{"compound": "Co2NiSe4", "space_group": "Fd-3m", "method": "DFT-r2SCAN", "main component V_zz of the EFG tensor at Ni [×10²¹ V/m²]": 0.00, "main component V_zz of the EFG tensor at Co [×10²¹ V/m²]": -2.57, "Co-site field-gradient asymmetry parameter": 0.00, "unsigned quadrupole coupling constant (QCC) of Co [MHz]": 26.1, "frequency of the uppermost Co NQR line [MHz]": 5.60, "main component V_zz of the EFG tensor at Se [×10²¹ V/m²]": -0.18}